## orthorhombic SrZrGaSb (strontium zirconium gallium antimonide) in No. 38, +1% [100] uniaxial strain
DFT-PBE results
density of states within about 0.2 eV of the Fermi level: 0.652 states/eV per atom
mean Fermi velocity: 3.436 10⁵ m/s
uniaxial stress, positive in tension: 0.332 GPa